Simulation summary

We ran rev-vdW-DF2//r2SCAN+rVV10 on the reaction Hf(NMe2)4 → Hf(NMe2)3* + NMe2* (Hf(NMe2)4 = tetrakis(dimethylamido)hafnium) at a full inhibitor layer of phenol (bound by phenol → C6H5O* + ½ H2; 2.7 per nm²) on clean tungsten (110) surface (1.48 nm² periodic slab model) (remark: not checked against measurements) and found that its transition-state energy relative to the separated reactants is 0.61 eV, its transition-state energy relative to the adsorbed state is 1.46 eV, its ΔE$_{TS}$, inhibited minus uninhibited surface, each at its best site is 3.61 eV and its reaction energy to the adsorbed products, relative to the separated reactants is -0.29 eV.
We ran transition-state theory on optB88-vdW//r2SCAN+rVV10 on the reaction [C4H3S]* + HfCp(NMe2)3 → NMe2* + [C4H3S]Hf(C5H5)(NMe2)2* (HfCp(NMe2)3 = (cyclopentadienyl)tris(dimethylamido)hafnium) at a full inhibitor layer of thiophene (bound by thiophene → C4H3S* + ½ H2; 4.7 per nm²) on clean copper (111) surface (supercell area 1.48 nm², p$_{gas}$ = 10 Pa) (remark: not checked against measurements; a structure isn't fully relaxed; from a constrained structure, not a true saddle; with estimated vibrations) and found that its log10 of the first-order rate constant for reaction of the adsorbed species, in s⁻¹, at 250 °C is -23.2.
We ran transition-state theory on rev-vdW-DF2//r2SCAN+rVV10 on the reaction [C2H3O2]* + Ru(cymene)(chd) → [C2H3O2]Ru(cymene)* + chd (Ru(cymene)(chd) = (1,3-cyclohexadiene)(p-cymene)ruthenium) at a full inhibitor layer of acetic acid (bound by AcOH → C2H3O2* + ½ H2; 5.6 per nm²) on clean (100) surface of TiN (supercell area 1.78 nm², p$_{gas}$ = 10 Pa) (remark: not checked against measurements; from a constrained structure, not a true saddle; its electronic state is in doubt; the final products' energy is unknown; with estimated vibrations) and found that its log10 of the net turnover frequency in s⁻¹ at 150 °C, neglecting competing reactions is -59.4, its log10 of the net turnover frequency in s⁻¹ at 250 °C, neglecting competing reactions is -48.5 and its log10 of the net turnover frequency in s⁻¹ at 350 °C, neglecting competing reactions is -41.1.
We ran transition-state theory on r2SCAN+rVV10 on the reaction MoO2Cl2 → MoOCl2* + O* at a full inhibitor layer of butanethiol (bound by BuSH → C4H9S* + ½ H2; 5.9 per nm²), less one molecule per cell, on bare Mo(110) (1.54 nm² cell, gas at 10 Pa) (remark: not checked against measurements; from a constrained structure, not a true saddle; the top may be a constrained point on the way into the layer; with estimated vibrations) and found that its log10 of the backward rate constant (s⁻¹) at 400 °C is -11.8 and its log10 of the reaction probability at 400 °C is -0.2.
We ran transition-state theory on rev-vdW-DF2//r2SCAN+rVV10 on bis(hexafluoroacetylacetonato)copper adsorbed on a full inhibitor layer of (dimethylamino)trimethylsilane (bound by SiMe3(NMe2) → SiC5H14N* + ½ H2; 1.9 per nm²) on clean ruthenium (0001) surface (1.57 nm² periodic slab model) (remark: not checked against measurements; the adsorbed precursor is ionized, so this holds only at about one per cell; with estimated vibrations) and found that its Arrhenius activation energy for molecular desorption (250 °C) is 1.10 eV, its base-10 logarithm of the rate constant for desorption of the intact molecule in s⁻¹ at 150 °C is 5.7, its base-10 logarithm of the rate constant for desorption of the intact molecule in s⁻¹ at 250 °C is 8.2 and its base-10 logarithm of the rate constant for desorption of the intact molecule in s⁻¹ at 350 °C is 9.9.
We ran rev-vdW-DF2//r2SCAN+rVV10 on the reaction O-H* + Mo(PhEt)2 → O-Mo(PhEt)(PhEt·H)* (Mo(PhEt)2 = bis(ethylbenzene)molybdenum) on amorphous MoO3 with 4.1 OH per nm² (a model of molybdenum's native oxide) (1.46 nm² cell) (remark: r2SCAN+rVV10 missed its lab check on barriers; a higher saddle may lie on the way; a lower path may exist; one patch of a glass that a learned potential made; other bonds change too) and found that its transition-state energy relative to the adsorbed state is 1.64 eV and its transition-state energy relative to the separated reactants is -0.64 eV.
We ran transition-state theory on rev-vdW-DF2//r2SCAN+rVV10 on the reaction O-H* + HfCl4 → O-HfCl3* + HCl on Si$_{0.5}$Ge$_{0.5}$(100) terminated with OH on the Si atom and H on the Ge atom of every dimer, on alternate sides of the row (supercell area 1.22 nm², p$_{gas}$ = 10 Pa) (remark: this method missed its lab check on sticking probabilities; one random arrangement of the alloy) and found that its log10 of the net turnover frequency in s⁻¹ at 150 °C, neglecting competing reactions is 4.1, its log10 of the net turnover frequency in s⁻¹ at 250 °C, neglecting competing reactions is 3.6, its log10 of the net turnover frequency in s⁻¹ at 350 °C, neglecting competing reactions is 3.0 and its log10 of the net turnover frequency in s⁻¹ at 450 °C, neglecting competing reactions is 2.6.
We ran transition-state theory on ωB97M-V//r2SCAN+rVV10 on the reaction Co(CO)3(NO) → Co(CO)2(NO)* + CO on amorphous SiO$_{2}$ with 4.1 OH/nm² (supercell area 1.45 nm², p$_{gas}$ = 10 Pa) (remark: r2SCAN+rVV10 missed its lab check on sticking probabilities; its electronic state is in doubt; one patch of a glass that a learned potential made; the slab has a lower form) and found that its activation energy of the reaction from the adsorbed state, from the local Arrhenius slope at 250 °C is 1.07 eV, its log10 of the first-order rate constant for reaction of the adsorbed species, in s⁻¹, at 250 °C is 4.1, its log10 of the backward rate constant (s⁻¹) at 250 °C is 11.1 and its log10 of the reaction probability at 250 °C is -7.9.
We ran transition-state theory on optB88-vdW//r2SCAN+rVV10 on the reaction MoCl5 → MoCl4* + Cl* at a full inhibitor layer of pinacolborane (bound by HBpin + H* → BC6H12O2* + H2; 2.7 per nm²), less one molecule per cell, on amorphous Al$_{2}$O$_{3}$ with 7.2 OH/nm² (supercell area 1.11 nm², p$_{gas}$ = 10 Pa) (remark: not checked against measurements; from a constrained structure, not a true saddle; one patch of a glass that a learned potential made; the product can fall back, so it assumes a further step that takes 1 s; the slab has a lower form; with estimated vibrations) and found that its log10 of the net turnover frequency in s⁻¹ at 250 °C, neglecting competing reactions is -6.4, its log10 of the net turnover frequency in s⁻¹ at 400 °C, neglecting competing reactions is -8.1 and its log10 of the net turnover frequency in s⁻¹ at 550 °C, neglecting competing reactions is -9.1.
We ran transition-state theory on HSE06-D3(BJ)//r2SCAN+rVV10 on RuO4 adsorbed on hydroxylated (-111) surface of monoclinic HfO$_{2}$ with terminal and bridging OH coverages of 2.3 and 2.3 nm⁻², respectively (1.31 nm² periodic slab model) (remark: not checked against measurements) and found that its Arrhenius activation energy for molecular desorption (250 °C) is 1.08 eV, its base-10 logarithm of the rate constant for desorption of the intact molecule in s⁻¹ at 150 °C is 4.9, its base-10 logarithm of the rate constant for desorption of the intact molecule in s⁻¹ at 250 °C is 7.4, its base-10 logarithm of the rate constant for desorption of the intact molecule in s⁻¹ at 350 °C is 9.1 and its base-10 logarithm of the rate constant for desorption of the intact molecule in s⁻¹ at 450 °C is 10.2.
We ran rev-vdW-DF2//r2SCAN+rVV10 on H2 adsorbed on wurtzite CoO(0001) with 5.7 bridging OH per nm² (a model of cobalt's native oxide), carrying the product of Mo(CO)6 → Mo(CO)5* + CO (1.40 nm² periodic slab model) (remark: not checked against measurements; this method nearly closes the oxide's gap) and found that its adsorption energy of the intact molecule, negative when bound is -0.08 eV.
We ran transition-state theory on optB88-vdW//r2SCAN+rVV10 on the reaction N-H* + Hf(NMe2)4 → N-Hf(NMe2)3* + HNMe2 (Hf(NMe2)4 = tetrakis(dimethylamido)hafnium) at a full inhibitor layer of 1,2-ethanedithiol (bound by ethanedithiol + NH2* → C2H5S2* + NH3; 3.4 per nm²), less one molecule per cell, on amorphous Si3N4 with 4.3 NH2 and 4.3 NH per nm² (1.16 nm² cell, gas at 10 Pa) (remark: not checked against measurements; its edge-sharing tetrahedra may be unusually reactive; one patch of a glass that a learned potential made; the reference layer relaxed to a lower form; the slab has a lower form; with estimated vibrations) and found that its log10 of the net turnover frequency in s⁻¹ at 150 °C, neglecting competing reactions is -18.0, its log10 of the net turnover frequency in s⁻¹ at 250 °C, neglecting competing reactions is -15.8 and its log10 of the net turnover frequency in s⁻¹ at 350 °C, neglecting competing reactions is -14.4.
When the reaction MoCl5 → MoCl4* + Cl* at a full inhibitor layer of acetylacetone (enol) (bound by Hacac + OH* → C5H7O2* + H2O; 3.0 per nm²) on hydroxylated m-ZrO$_{2}$(-111) slab carrying 4.5 bridging OH per nm² (1.33 nm² periodic slab model) is calculated with HSE06-D3(BJ)//r2SCAN+rVV10 (remark: not checked against measurements; the inhibitors move aside, over an unknown barrier; the top may be a constrained point on the way into the layer), the transition-state energy relative to the separated reactants is 0.88 eV and the ΔE$_{TS}$, inhibited minus uninhibited surface, each at its best site is 4.30 eV.
We ran optB88-vdW//r2SCAN+rVV10 on the reaction Ru(EtCp)(dmpd) → Ru(EtCp)* + dmpd* (Ru(EtCp)(dmpd) = (2,4-dimethylpentadienyl)(ethylcyclopentadienyl)ruthenium) on clean platinum (111) surface (1.07 nm² periodic slab model) (remark: r2SCAN+rVV10 missed its lab check on barriers; a higher saddle may lie on the way; crowded by its periodic images; its electronic state is in doubt; the adsorbed molecule has a nearly broken bond; the saddle may be that of another motion) and found that its transition-state energy relative to the adsorbed state is 1.16 eV.
We ran optB88-vdW//r2SCAN+rVV10 on the reaction Ru(EtCp)(dmpd) → C14H19Ru* + H* (by C-H scission, on the surface's metal atoms; Ru(EtCp)(dmpd) = (2,4-dimethylpentadienyl)(ethylcyclopentadienyl)ruthenium) on distorted cubic TaN(100), bare (1.54 nm² periodic slab model) (remark: r2SCAN+rVV10 missed its lab check on barriers; a higher saddle may lie on the way; a structure isn't fully relaxed; crowded by its periodic images; its electronic state is in doubt; other bonds change too; the adsorbed molecule has a nearly broken bond; the ideal slab's distortion is peculiar to this cell) and found that its transition-state energy relative to the adsorbed state is 1.60 eV.